Simulation summary

| crystal | system | method | remark | activation barrier from the adsorbed reactant [eV] | reverse activation barrier from the separately adsorbed products [eV] |
|---|---|---|---|---|---|
| HCOOH* → HCO* + OH* step on acac-precovered Rh(111) (1.3 acac nm⁻²) | 1.57 nm² cell, acac: acetylacetonate | r2SCAN+rVV10//rev-vdW-DF2 | the same calculation in rev-vdW-DF2 missed its lab check on clean surfaces' barriers; the barrier may be too high, as the path starts above the reactants' lowest state; the slab's lower magnetic state isn't used | 0.55 | 0.77 |